Within GGA-PBEsol, the Nb-Mn-Mo compound Nb₂Mn₃Mo (space group R3̄m, rhombohedral) is found to have a net moment of 0.50 μB per atom.
VOF (space group P41212) was studied in HSE03, where its calculated band gap equals 2.18 eV.
HfNiGa (space group P-62m) (+1% uniaxial strain along [0001]) was studied in r²SCAN, where its density of states within about 0.2 eV of the Fermi level equals 0.311 states/eV per atom.
Ga₂B₄As₃Sb₃ (space group P3m1, trigonal) was studied in B3PW91, where its calculated smallest direct gap equals 1.276 eV.
Within MVS, SrNbPO2 (space group P4/mmm) is found to have a density of states within about 0.2 eV of the Fermi level of 0.062 states/eV per atom.
Within r²SCAN, barium molybdenum sulfide (BaMoS₄) (space group I4₁/a, tetragonal) (ε_biax = +1.6% in the (001) plane) is found to have an energy relative to the unstrained cell of 1.971 meV/atom and a mean in-plane stress, positive in tension of 0.721 GPa.
Within r²SCAN, Al2Sc3Ga2N7 (space group I4mm) is found to have a hole mass (harmonic mean over directions) of 0.368 m_e.
C₂H₆Hg (space group P2₁/c, monoclinic) was studied in rVV10, where its mean electron mass equals 0.89 electron masses.